First-principles data

Calculations on K2SrCdBiSb (Pmc21) with r²SCAN+rVV10 yield a mean K Bader volume of 23.7 Å³, a mean Sr Bader volume of 21.9 Å³, a mean Cd Bader volume of 27.8 Å³, a mean Bi Bader volume of 52.4 Å³ and a mean Sb Bader volume of 54.4 Å³.
With r²SCAN, we obtain for Ca2Ag4InAl3 (P-4m2) a reflectivity for light of wavelength 450 nm of 63 %, a reflectivity for light of wavelength 550 nm of 75 %, a reflectivity for light of wavelength 633 nm of 72 % and a reflectivity for light of wavelength 650 nm of 71 %.